DFT results

When ZnCd6STe6 (#8) (+1% biaxial strain in the (100) plane, other dimensions held) is calculated with DFT (PBEsol), the effective mass of electrons is 0.06 m_e.